When HfZrSnS6 in P312, no. 149 is calculated with rVV10, the K_0 is 36 GPa.
We ran MACE-MPA-0 (machine-learned potential) on PbZn3TeS3 in Pm and found that its K_0 is 41 GPa.
When yttrium niobate in Cmcm, no. 63 is calculated with PBEsol, the K_0 is 61 GPa.
We ran PBEsol on NiCu2Sn2 in P-6m2 and found that its K_0 is 120 GPa.